Simulation summary

compound & space group & system & theory & remark & result \\
\hline
hexagonal La$_{2}$O$_{3}$ & - & complex formed by nitrogen substituting for oxygen and nitrogen substituting for oxygen, charge -1, spin 1/2, on the O site with 6 La at a mean 2.73 Å and the O site with 4 La at a mean 2.39 Å, about Cs symmetry, nucleus: La with 6 O at 2.37 to 2.76 Å and 1 N at 2.75 Å, 2.75 Å from the atom with the most spin & HSE06 & this charge is never the stable one & ∫(ρ↑ − ρ↓) dV over the atom's Voronoi cell -0.003 electrons; d contribution to the site's PAW-sphere spin magnetisation -0.002 electrons \\
monoclinic HfO$_{2}$ & P2$_{1}$/c & complex formed by tungsten substituting for hafnium and an interstitial hydrogen atom, charge 0, spin 1/2, about C1 symmetry, nucleus: W with 1 H at 1.64 Å and 7 O at 2.01 to 2.23 Å, part of the defect and with the most spin & DD-PBE0 on HSE06 geometries & - & ∫(ρ↑ − ρ↓) dV over the atom's Voronoi cell 0.777 electrons \\